Q: What does RPBE give for O on an interstitial site of the asymmetric 48.9° Σ51 grain boundary (1 -4 0)/(-10 -2 7) in bcc Mo (rank 10 among 121 sites, lowest MLIP energy first, solute density 0.81 nm⁻²) (remark: not checked against measurements; the solute changed the boundary's structure)?
A: The binding energy relative to the solute's most stable bulk Mo site, negative when bound is -2.25 eV.